formula & system & method & remark & electric quadrupole coupling constant C_Q of the O-17 nucleus [MHz] \\
\hline
amorphous In-Ga-Zn oxide (In:Ga:Zn = 3:1:2) & O atom (bonded to 4 In; 3.50 Å from the defect) at an O vacancy holding two H (charge +2; as one H on metal and a hydroxyl; the missing O was bonded to 1 In and 2 Zn; nearest metals Zn at 1.9 Å, Zn at 2.0 Å, In at 2.1 Å, In at 3.3 Å and Ga at 3.4 Å) & HSE06 on r²SCAN geometries & such values missed their lab check; a learned potential made the glass & 4.71 \\
amorphous In-Zn oxide (In:Zn = 1:5) & O atom (bonded to 2 In and 2 Zn; 3.26 Å from the defect) at an O vacancy (charge 0; the missing O was bonded to 1 In and 3 Zn; nearest metals Zn at 1.5 Å, Zn at 2.0 Å, Zn at 2.4 Å, In at 2.5 Å and Zn at 3.1 Å) & LAK on r²SCAN geometries & such values missed their lab check; a learned potential made the glass & -2.15 \\
amorphous Ga-Zn oxide (Ga:Zn = 1:1) & O atom (bonded to 2 Ga and 1 Zn at 1.85 to 1.98 Å), defect-free, quenched sample 8 & HSE06 on r²SCAN geometries & such values missed their lab check; a learned potential made the glass & 4.02 \\
low-density non-crystalline InGaZnO$_4$ (mass density 5.53 g/cm³) & O atom (bonded to 2 In and 1 Ga; 3.67 Å from the defect) at interstitial H (charge -1; as H on metal; nearest metals Ga at 1.5 Å, Ga at 2.7 Å, Ga at 2.8 Å, Ga at 3.2 Å and Zn at 3.3 Å) & LAK on r²SCAN geometries & such values missed their lab check; a learned potential made the glass; usually not the lowest form at this charge; includes a lasting rearrangement of the glass & 3.64 \\